Simulation summary

rVV10 run on TaWSSe3 in Cm, substitutional Sb impurity at the Se site (Sb_{Se}) (site 1 of 6), 1 in 12 finished: N(E) within ~0.4 eV of E_F = 0.348 states/eV per atom
HSE06 run on HfV in Pm-3m (remark: doubtful: it includes the strain energy of another functional's geometry) finished: mixing energy relative to V and Hf in the Im-3m structure = -434.2 meV atom⁻¹
r2SCAN+SOC run on MnPdNiGa in I-4m2 finished: N(E) within ~0.2 eV of E_F = 0.394 states/eV per atom, maximum local spin moment = 3.881 μ_B, maximum on-site orbital magnetic moment (absolute value) = 0.035 μ_B
r²SCAN run on pyrite-type GeN2 in Pa-3, S substituting for Ge, 1 in 8 finished: a = 4.709 angstrom, average distance from the impurity site to the 6 nearest atoms = 2.077 angstrom, change in cell volume per atom = 1.674 %
r2SCAN+rVV10 run on wolframite-type scandium tantalate, substitutional Lu impurity at the Ta site (Lu_{Ta}), 1 in 4 finished: net spin magnetic moment per cell = 2 μ_B, maximum local spin moment = 0.609 μ_B
M08-SO run on MgCu2SiSe4 in Pmn21, Fe substituting for Mg, 1 in 8 finished: net spin magnetic moment per cell = 4 μ_B, maximum local spin moment = 3.674 μ_B
r²SCAN run on Mo4GaSe8 in I-4m2 finished: maximum local spin moment = 0.212 μ_B
HSE06 run on Mg2BN2Br, thin film exposing the (010) face, about 10 Å thick, with Al for the outermost B finished: calculated smallest direct gap = 2.898 eV
HSE06 run on Mg5Zn3 in P6_3/mcm finished: N(E) within ~0.4 eV of E_F = 0.308 states/eV per atom
HSE06 run on Hf6C3N2O in P-1, neutral N-site vacancy (V_{N}), 36-atom cell, from the pure elements (remark: doubtful: it includes the strain energy of another functional's geometry) finished: ΔE_f = 3.3 eV
MS-PBEl run on Ti6CO2 in P-31m, neutral O-site vacancy (V_{O}), 27-atom cell finished: N(E) within ~0.4 eV of E_F = 0.751 states/eV per atom
rVV10 run on CaSb2O4 in C2/m, sheet, 1 layer (remark: doubtful) finished: electron effective mass = 0.44 mₑ
OFR2 run on NbRh2Al3 in P4/mmm, Hg substituting for Al (8-fold site), 1 in 12 finished: N(E) within ~0.4 eV of E_F = 0.376 states/eV per atom
r²SCAN run on ZnMn3O7 in R-3, neutral interstitial Mn (Mn_{i}), 44-atom cell, from the pure elements (remark: not the ground state) finished: ΔE_f = -1.6 eV
AM05 run on face-centered cubic zirconium, substitutional Hf dopant (Hf_{Zr}), 1 in 27 (remark: doubtful: it includes the strain energy of another functional's geometry) finished: substitutional energy = 0.1 eV
r²SCAN run on CaAgRhH6 in F-43m, substitutional Ni impurity at the Rh site (Ni_{Rh}), 1 in 4 finished: a = 6.960 angstrom, average distance from the impurity site to the 6 nearest atoms = 1.542 angstrom, change in cell volume per atom = -2.203 %
optB86b-vdW run on H2Ti6O13 in C2/m finished: calculated widest gap in the density of states around E_F = 3.061 eV, calculated energy gap between occupied and unoccupied states = 3.061 eV
optPBE-vdW run on (1 1 0) Ag2CdSiS2Se2 surface in Fmm2, 8.5 Å film finished: IP = 5.7 eV
GGA-PBEsol run on Al5B20CN24 in P1 finished: maximum local spin moment = 0.266 μ_B
GGA-PBEsol run on (0 1 0) Sr3NiAu surface in C2/m, 8.2 Å film finished: work function Φ = 2.5 eV
r²SCAN run on (1 1 0) Rh7In3 surface in C2/m, 7.7 Å film finished: surface energy per unit area = 1.9 J/m²
HSE06 run on CaMoO3 in Pnma, Ta substituting for Mo, 1 in 8 (remark: doubtful: the cell isn't fully relaxed) finished: N(E) within ~0.4 eV of E_F = 0.196 states/eV per atom
r2SCAN+D3(BJ) run on DySI in Pmmn, two-dimensional structure, 1 layer (remark: not the ground state) finished: EA = 5.9 eV
r²SCAN run on Pd4Ag3Te in I4/mmm, neutral Te vacancy, 32-atom cell finished: N(E) within ~0.4 eV of E_F = 0.353 states/eV per atom
r²SCAN run on MgCu3Zn9 in P-1 finished: N(E) within ~0.4 eV of E_F = 0.272 states/eV per atom
MACE-MPA-0 (machine-learned potential) run on Ni2SeS3, neutral S-site vacancy (V_{S}) in a sheet, 36-atom cell, from the pure elements finished: ΔE_f = 0.7 eV
HSE06 run on (0 1 0) TiAu9 surface in C2/m, 6.0 Å film finished: calculated electronic band gap = 0.0 eV
GGA-PBEsol run on (1 1 0) Ca2La3Ir2 surface in C2/m, 7.5 Å film finished: surface energy per unit area = 0.9 J/m²
SG4 run on La2Cu4Ge3As in P4mm, substitutional Si impurity at the Ge site (Si_{Ge}) (site 1 of 3), 1 in 9 finished: N(E) within ~0.4 eV of E_F = 0.259 states/eV per atom
GGA-PBEsol run on (1 0 0) BaCu2GaS4 surface in I-42m, 15.8 Å film (remark: doubtful: the cell's symmetry or starting geometry may have kept it from a lower structure) finished: surface energy per unit area = 0.4 J/m²
GGA-PBEsol run on GaAl3P2Sb2 in Cm, substitutional Te impurity at the Sb site (Te_{Sb}) (site 2 of 2), 1 in 12 (remark: doubtful) finished: substitutional energy = 0.0 eV
r²SCAN run on Ca4Ag2ZnGa in R-3m, (11-20) surface, 7.7 Å film finished: work function Φ = 3.1 eV